- corundum-type Mg$_4$Ta$_2$O$_9$: revPBE (remark: of the electrons alone, at long wavelengths) index of refraction (n) 1.95, double refraction 0.0170